Within Boltzmann equation in PBEsol, CuCdAuSiTe4 (I-4) (temperature: 300) is found to have an average fractional linewidth Γ/ω at T = 300 K from the phonon BTE with PBEsol force constants of 4.15 % and a relative contribution of phonon coherences to the lattice thermal conductivity at 300 K (BTE, PBEsol) of 7.10 %.
chromium(III) oxide (Cr2O3) (R-3c, No. 167) (temperature: 300, grain: 20) was studied in Boltzmann equation in PBEsol, where its average fractional linewidth Γ/ω at T = 300 K from the phonon BTE with PBEsol force constants equals 0.69 % and its relative contribution of phonon coherences to the lattice thermal conductivity at 300 K (BTE, PBEsol) equals 0.87 %.
Within Boltzmann equation in PBEsol, HgCd3Se4 (P-43m) (temperature: 300) is found to have an average fractional linewidth Γ/ω at T = 300 K from the phonon BTE with PBEsol force constants of 2.26 % and a relative contribution of phonon coherences to the lattice thermal conductivity at 300 K (BTE, PBEsol) of 4.56 %.
Within Boltzmann equation in PBEsol, K4Zn7Sn6Sb10 (potassium zinc tin antimonide) (R3c, No. 161) (temperature: 300) is found to have an average fractional linewidth Γ/ω at T = 300 K from the phonon BTE with PBEsol force constants of 8.00 %.
CuHgInTe3 (P2221) (temperature: 300) was studied in Boltzmann equation in PBEsol, where its average fractional linewidth Γ/ω at T = 300 K from the phonon BTE with PBEsol force constants equals 2.81 % and its relative contribution of phonon coherences to the lattice thermal conductivity at 300 K (BTE, PBEsol) equals 8.12 %.